First-principles data

When K₃YTe₂O₉ (P6₃/mmc, No. 194) is calculated with r2SCAN, the electrons per atom (filled shells, K 3p) is 6.0, the band centre from the valence band top (filled shells, K 3p) is -11.52 eV, the electrons per atom (filled shells, Y 4d) is 1.3, the band centre from the valence band top (filled shells, Y 4d) is -2.90 eV, the electrons per atom (filled shells, Te 5s) is 0.7 and the band centre from the valence band top (filled shells, Te 5s) is -9.21 eV.

We ran HSE06 on ZrZn₂Ge₂ (Cmcm, No. 63) and found that its calculated band gap is 0.0 eV.

When the 121Sb Mössbauer parameters of Sr₂PtSbN (P4/mmm, No. 123) is calculated with r2SCAN+rVV10, the isomer shift against InSb (Sb) is 0.25 mm/s, the quadrupole coupling (Sb) is -14.47 mm/s, the field gradient Vzz (Sb) is 33.0 ×10²¹ V/m² and the field gradient's asymmetry (Sb) is 0.00.

We ran r2SCAN+rVV10 shifted to the HSE06 gap on GdH₂Cl (R-3m, No. 166) and found that its refractive index at 589 nm (across c) is 2.34 and its refractive index at 589 nm (along c) is 2.12.

When CsNaB₂Br₈ (P-3, No. 147) is calculated with HSE06, the calculated band gap is 6.0 eV.

When the 119Sn Mössbauer parameters of Hf₄Rh₇Sn₆ (Im-3m, No. 229) is calculated with r2SCAN, the isomer shift against CaSnO3 or SnO2 (Sn) is 1.51 mm/s, the quadrupole splitting (Sn) is -0.29 mm/s, the field gradient Vzz (Sn) is 3.51 ×10²¹ V/m² and the field gradient's asymmetry (Sn) is 0.00.

We ran r2SCAN+U on NaCr₂Cl₆ (C2/m, No. 12) and found that its other spins edge below the valence band top is 2.72 eV and its other spins edge above the conduction band bottom is 2.18 eV.

When Sr₂VCl₆ (P2₁/c, No. 14) is calculated with r2SCAN+U+rVV10, the hole mass (at 10° from c) is 6.7 m_e, the hole mass (along b) is 9.0 m_e and the hole mass (at 10° from the normal to the bc plane) is 28 m_e.

We ran r2SCAN on Ti₂PdIn (P4/mmm, No. 123) and found that its electrons per atom (filled shells, Ti 3d) is 2.9, its band centre from the Fermi level (filled shells, Ti 3d) is -1.64 eV, its electrons per atom (filled shells, Pd 4d) is 9.2, its band centre from the Fermi level (filled shells, Pd 4d) is -3.82 eV, its electrons per atom (filled shells, In 5s) is 1.1 and its band centre from the Fermi level (filled shells, In 5s) is -6.37 eV.

When Tm₃Ni₆Ga₂ (Im-3m, No. 229) is calculated with r2SCAN, the formation energy is -0.6 eV/atom.

We ran r2SCAN on LaNiPdSi2 (I-4m2) and found that its permittivity at 633 nm (ε1) is 1.3 and its permittivity at 633 nm (ε2) is 9.4.

When NbTeSe (P3m1, No. 156) is calculated with r2SCAN+rVV10, the mean Bader charge (Nb) is 1.40 e, the mean Bader charge (Te) is -0.55 e and the mean Bader charge (Se) is -0.84 e.